- Pt2ZrS2Se4 (No. 8), isolated sheet, 2 layers: sX-LDA theoretical smallest direct gap 1.322 eV